HSE06@PBE predicts that monoclinic Mg<sub>6</sub>O<sub>5</sub>S in No. 10 (-2.25% [010] uniaxial strain, lateral dimensions fixed) has a calculated smallest direct gap of 3.046 eV.

PBEsol gives PbSiF6 in R-3 (-1% biaxial strain in the (10-10) plane) a calculated smallest direct gap of 5.626 eV.